Computed values

[r2SCAN+rVV10] HCl on clean amorphous HfO2, coverage 0.84 × 10¹⁴ cm⁻², molecular state (remark: one small patch, and a learned potential made the glass; at best metastable, as a reacted form is lower in r2SCAN+rVV10): shortest adsorbate–surface Cl–Hf distance = 2.79 Å, largest change in Cl-H bond length on adsorption = 0.014 Å